Calculated properties

Q: What does PBEsol give for a neutral rhodium vacancy defect (10-fold site) in HfRhSn (P-62c) (supercell size: 36 atoms)?
A: The N(E) within ~0.4 eV of EF is 0.382 states/eV per atom.

Q: What does HISS give for Hf substituting for Zr (site 1 of 2) in Zr2WTi2C5 (R3m) (1 in 8)?
A: The N(E) within ~0.4 eV of EF is 0.161 states/eV per atom.

Q: What does r2SCAN give for a neutral Co vacancy (4-fold site) in Co9B2Si4 (I-42m) (30-atom cell)?
A: The N(E) within ~0.4 eV of EF is 0.518 states/eV per atom, the spin polarization around the Fermi energy is -24.51 %, the total spin moment per cell is 11.93 μB and the largest atomic spin magnetic moment is 1.060 μB.

Q: What does PBEsol give for TiMoCoAl (F-43m)?
A: The N(E) within ~0.4 eV of EF is 1.205 states/eV per atom, the spin polarization around the Fermi energy is 0.89 % and the largest atomic spin magnetic moment is 1.231 μB.